HfN in Fm-3m, free-standing (111) nanofilm (thickness 2.99 nm), 23 atomic layers, both faces Hf-terminated, 300 K, current along [10-1] / PBEsol on rescaled r²SCAN geometries (remark: not checked against measurements; a slightly lower magnetic state may exist) / ballistic conductance per unit width: 28.8 G₀/nm / Sharvin conductance per unit area: 0.750 ×10¹⁵ S/m² / ballistic conductance per unit area relative to bulk: 0.641 / conductivity ratio σ/σ_bulk assuming equal, constant relaxation times: 0.352
amorphous In-Zn-O with In:Zn = 1:3, Zn atom (bonded to 4 O; 2.80 Å from the defect) at an O vacancy holding one H (charge -1; as H on metal; the missing O was bonded to 2 In and 2 Zn; nearest metals Zn at 2.1 Å, In at 2.2 Å, In at 2.3 Å, Zn at 2.8 Å and Zn at 3.0 Å) / r²SCAN (remark: not checked against measurements; a learned potential made the glass; it may ionize in a larger cell; metals trap two of the electrons, and in HSE06 such forms are almost never as stable as charge +1; without the cell's charged background, about 0.2 eV higher per unit of positive charge; with the core hole its sign may differ) / initial-state Zn 1s core-level shift (CLS) from the mean Zn binding energy in the defect-free film: 0.05 eV / defect-induced initial-state shift in the Zn 1s binding energy of the same atom: 0.12 eV
CuAu-ordered GaAlAs2 in P-4m2, Ir on Ga's site, an ordered alloy / r²SCAN (remark: this charge state isn't settled) / shortest Ir–As bond length, q = 0: 2.41 Å / distance of the Ir atom from the lattice site, charge 0: 0.01 Å / shortest Ir–As bond length, q = -1: 2.43 Å / distance of the Ir atom from the lattice site, charge -1: 0.02 Å
short-circuited TiN(111)/Pca2_1-ZrO₂(001)/TiN(111) heterostructure with each electrode terminated by its Ti plane, 8 cation planes thick, rock-salt TiN strained to fit the film, abrupt single-domain model, polarization counted from cubic fluorite, with 1 O removed for each outermost cation at its top interface / r²SCAN+rVV10 (remark: not checked against measurements; a band edge is near the Fermi level in r2SCAN+rVV10, so carriers may spill into the film; electrons in the film probably pin an interface's barrier; such voltages were far off in lab checks, mostly with the wrong sign) / built-in voltage Vbi (top minus bottom electron barrier, D = 0): 0.10 V
Si0.5Ge0.5(100)-(2×1), with one H on each dimer atom, etch step (*Si)Ge(OH)3 + H2O(g) + H2O(g) → *SiH + Ge(OH)4(g) + H2O(g) (H2O breaking the last Ge-Si back bond, with a second H2O as the proton's relay; once the site has reacted with 2 H2O), at the Ge that starts bonded to O at 1.78, O at 1.79, O at 1.80 and Si at 2.40 Å, whose 2.40 Å bond breaks, 1.22 nm² cell / r²SCAN+rVV10 (remark: this method missed its lab check on barriers; may include the relief of strain in an etched pit; one random arrangement of the alloy; the relay never takes the proton) / reverse activation barrier with respect to the adsorbed final state: 1.95 eV
a-InGaZnO₄ (low density, 5.53 g/cc), O atom (bonded to 2 In and 2 Zn; 3.28 Å from the defect) at an O vacancy with one H 3.2 Å away (charge -1; as H on metal; the missing O was bonded to 3 In and 1 Ga; the metals nearest to the vacant site are Zn at 1.4 Å, In at 1.8 Å, In at 2.3 Å, Ga at 3.0 Å and Ga at 3.5 Å) / r²SCAN (remark: not checked against measurements; a learned potential made the glass; metals trap two of the electrons, and in HSE06 such forms are almost never as stable as charge +1; includes a lasting rearrangement of the glass; without the cell's charged background, about 0.2 eV higher per unit of positive charge; with the core hole its sign may differ) / initial-state O 1s core-level shift (CLS) from the mean O binding energy in the defect-free film: -0.54 eV / defect-induced initial-state shift in the O 1s binding energy of the same atom: -0.19 eV
zinc at the coincidence-lattice interface of molybdenum (110) with the (0001) face of β-phase Si₃N₄, most stable site, one solute atom per 1.05 nm², matched at 15:2 surface cells, rotated by 19.5°, Si3N4 strained by 3.6% and 1.5% / r²SCAN (remark: an idealized interface, with no sites tried inside the Si3N4) / smallest Zn-Si spacing around the Zn solute: 2.40 Å / smallest Zn-Mo spacing around the Zn solute: 2.63 Å / smallest Zn-N spacing around the Zn solute: 3.09 Å / atoms-in-molecules (AIM) charge of the Zn solute atom: -0.28 e / Voronoi cell volume of the Zn solute: 15.6 Å3
surface reaction between adsorbed Co(acac)2 and O yielding Co(acac)* and CH₃C(O)₂CHC(CH₃)O* at Co(0001), acac: acetylacetonate / harmonic transition-state theory on r²SCAN+rVV10//rev-vdW-DF2 (remark: the same calculation in rev-vdW-DF2 missed its lab check on barriers; its magnetic state may differ from rev-vdW-DF2's; only an estimate, as no saddle converged) / log10 of the forward rate constant in site⁻¹ s⁻¹ at 200 °C and unit coverages: -10.5 / log10 of the forward rate constant in site⁻¹ s⁻¹ at 300 °C and unit coverages: -6.5 / log10 of the forward rate constant in site⁻¹ s⁻¹ at 400 °C and unit coverages: -3.6 / common logarithm of the rate constant of the back reaction in s⁻¹ per site, at 300 °C and unit coverages: -4.8
amorphous In-Ga oxide (In:Ga = 3:1), Ga atom (bonded to 4 O; 3.90 Å from the defect) at an O vacancy holding one H (charge +1; as H on metal; the missing O was bonded to 3 In and 1 Ga; nearest metals In at 2.1 Å, Ga at 2.2 Å, In at 2.2 Å, In at 2.5 Å and In at 3.4 Å) / r²SCAN (remark: such values missed their lab check; a learned potential made the glass) / C_Q(⁷¹Ga): -15.4 MHz / EFG asymmetry parameter η: 0.51
Si₂H₆* → SiH₃SiH₂* + H* on CsCl-type RuSi(110), Ru/Si termination, 3.1 PF₃ per nm² precoverage, 0.97 nm² cell / harmonic transition-state theory on optB88-vdW//rev-vdW-DF2 (remark: the same calculation in rev-vdW-DF2 missed its lab check on clean surfaces' barriers; an adsorbate has partly split; it may split as it lands) / log10(kf/s⁻¹) at 200 °C: 4.8 / log10(kf/s⁻¹) at 300 °C: 6.2 / log10(kf/s⁻¹) at 400 °C: 7.3
neodymium-doped ZrO₂, antipolar orthorhombic phase (Pbca), 6.25% of cation sites doped, 1.56% of oxygen sites vacant as compensation, clamped to the polar phase's (001) plane at -2% biaxial strain, in its own lowest orientation, one quasi-random Zr30Nd2O63 cell / r²SCAN+rVV10 (remark: not checked against measurements) / pseudocubic short-axis length: 4.982 Å / intermediate pseudocubic lattice parameter: 5.189 Å / longest edge of the pseudocubic cell: 5.293 Å
gaseous CrS2, name: chromium disulfide / G0W0@ωB97X-D3(BJ)//ωB97X-D3(BJ) (remark: not checked against measurements; spin-contaminated) / electron binding energy of occupied level 1, numbered downward from the highest with degenerate levels taken together: 8.8 eV / electron binding energy of occupied level 2, numbered downward from the highest with degenerate levels taken together: 9.2 eV / electron binding energy of occupied level 3, numbered downward from the highest with degenerate levels taken together: 9.8 eV / electron binding energy of occupied level 4, numbered downward from the highest with degenerate levels taken together: 10.0 eV / electron binding energy of occupied level 5, numbered downward from the highest with degenerate levels taken together: 10.3 eV / electron binding energy of occupied level 6, numbered downward from the highest with degenerate levels taken together: 10.5 eV
interstitial carbon close to the interface of SiO₂ with the (1-100) face of 4H-SiC, 0.6 Å into the amorphous SiO2 from interface 2, bonded to 1 O + 1 Si at charge +2, bonded to 3 Si at charge -2, Fermi level at the VBM of 4H-SiC, against graphite / HISS (remark: one site in one model; not checked against measurements) / formation energy (q = +2): 3.65 eV / formation energy (q = +1): 3.60 eV / formation energy (q = 0): 4.55 eV
amorphous phase of In-Ga-Zn-O with 2:1:3 cation stoichiometry, O atom (bonded to 1 In and 2 Ga; 3.08 Å from the defect) at an O vacancy (charge +2; the missing O was bonded to 1 In, 1 Ga and 2 Zn; nearest metals Zn at 2.2 Å, Ga at 2.3 Å, Zn at 2.4 Å, In at 2.6 Å and Zn at 3.4 Å) / r²SCAN (remark: not checked against measurements; a learned potential made the glass; without the cell's charged background, about 0.2 eV higher per unit of positive charge; with the core hole its sign may differ) / initial-state O 1s core-level shift (CLS) from the mean O binding energy in the defect-free film: 0.73 eV / defect-induced initial-state shift in the O 1s binding energy of the same atom: 0.63 eV
SiH(NMe2)3 adsorbed on bare wurtzite ZnO(10-10), coverage 0.75 per nm², intact / HSE06-D3//r²SCAN+rVV10 (remark: not checked against measurements; partly dissociated, with a bond stretched by over 18%; at best metastable, as a reacted form is lower in r2SCAN+rVV10) / adsorption energy (negative if bound): -2.42 eV
gaseous MoO2Cl2(OH2), name: aquadichlorodioxomolybdenum / G0W0@ωB97X-D3(BJ)//ωB97X-D3(BJ) (remark: not checked against measurements) / electron binding energy of occupied level 1, numbered downward from the highest with degenerate levels taken together: 11.8 eV / electron binding energy of occupied level 2, numbered downward from the highest with degenerate levels taken together: 11.8 eV / electron binding energy of occupied level 3, numbered downward from the highest with degenerate levels taken together: 12.0 eV / electron binding energy of occupied level 4, numbered downward from the highest with degenerate levels taken together: 12.1 eV / electron binding energy of occupied level 5, numbered downward from the highest with degenerate levels taken together: 12.3 eV / electron binding energy of occupied level 6, numbered downward from the highest with degenerate levels taken together: 12.8 eV
bilayer of GaSe-type GaInSe2 (Se-In-Ga-Se from the bottom) on SnSe2 with its upper layer shifted 7/12 of the cell's long diagonal from AbC CbbC stacking, sites lettered from the bottom, anions in capitals, strained to a common lattice, AbC AccA is at 1/3 / r²SCAN+rVV10 (remark: not checked against measurements) / energy relative to AbC AccA stacking: 15.91 meV per unit cell / interlayer separation measured between the facing planes of atoms: 3.260 Å / electrostatic potential jump from the vacuum below to the vacuum above: 290.1 mV
TaN in P-6m2, osmium at an interstitial site / r²SCAN / q_Bader(Os): -0.63 e / atomic magnetic moment of osmium: 0 μ_B / relaxation volume: 25.9 Å3 / minimum Os-N distance: 1.92 Å / minimum Os-Ta distance: 2.32 Å
bare (111)-oriented aluminum surface, Cl atom (bonded to Mo) of intact adsorbed MoCl5, coverage 0.91 per nm² / RPBE ΔSCF on r²SCAN+rVV10 geometries (remark: its lab check passed, but had no case like this; may be in another magnetic state; a charge-transfer final state, so the main line may lie higher) / Cl 2p3/2 core-level binding energy relative to EF (calibrated against one experimental peak): 196.68 eV
clean (001) surface of silicon with 2×1 periodicity, reaction Bi (second layer) + Si (top layer) → Bi (top layer) + Si (second layer) (direct exchange between the top two layers; the two bonded atoms swap places directly, with no adatom or vacancy to help), 2.36 nm² cell / transition-state theory on RPBE//r²SCAN+rVV10 (remark: not checked against measurements) / log10 of the rate coefficient in s⁻¹ for the barrier crossing out of an intermediate at 400 °C: 9.4 / log10 of the rate coefficient in s⁻¹ for the barrier crossing out of an intermediate at 600 °C: 10.3 / log10 of the rate coefficient in s⁻¹ for the barrier crossing out of an intermediate at 800 °C: 10.9 / log10 of the rate coefficient in s⁻¹ for the barrier crossing out of an intermediate at 1000 °C: 11.2
amorphous phase of In-Ga-Zn-O with 4:1:1 cation stoichiometry, O atom (bonded to 4 In; 2.88 Å from the defect) at an O vacancy holding two H (charge 0; as two H on metals; the missing O was bonded to 4 In; nearest metals In at 2.1 Å, In at 2.2 Å, In at 2.3 Å, In at 2.4 Å and Ga at 3.2 Å) / r²SCAN (remark: such values missed their lab check; a learned potential made the glass) / ¹⁷O NMR quadrupolar coupling parameter C_Q: -2.43 MHz / EFG asymmetry parameter η: 0.78
tin interstitial in amorphous ZrO₂, charge +4, mean over cells / r²SCAN (remark: a learned potential made the glass; a saddle is unconfirmed) / Bader charge of Sn at the transition state of migration: 2.50 e / saddle-point net spin moment for migration: 0.0 μ_B / dNN(Sn) at the migration transition state: 1.95 Å / transition-state strain energy of the glass matrix for migration: 9.80 eV
cassiterite (SnO₂), aluminum-on-tin substitution, neutral, 1 unpaired electron / GGA-PBEsol (remark: sensitive to a small gap between the defect's levels) / on-site force constant of Al along the softest direction: 8.6 eV/Å² / intermediate principal on-site spring constant k_mid of aluminum: 10.3 eV/Å² / on-site force constant of Al along the stiffest direction: 14.9 eV/Å²
the reaction SiI3N(CH3)2* → SiI2N(CH3)2* + I* on Si/Ti-terminated Ti5Si3(0001) / RPBE//rev-vdW-DF2 (remark: the program warned about an electronic state; it probably has a faster way to split; the saddle is mainly another motion than the bond's breaking) / activation barrier relative to the adsorbed reactant: 0.07 eV / TS energy vs. gas-phase reactant: -0.15 eV